crystal; space group; case; theory; computed band gap [eV]
TaC2; #191; -; HSEsol; 0.0
Pt2Mo-type Ni2V; -; +1% uniaxial strain parallel to [001]; PBEsol; 0.0